DFT-LDA predicts that Ti2PtSe6 [C2/m] (at 1.5 GPa) has a D(E) averaged from about 0.2 eV below to about 0.2 eV above EF of 0.267 states/eV per atom. HLE17 predicts that SnTe2 [Pa-3] ((111) biaxial strain, ε = +3%) has a computed direct band gap of 0.383 eV.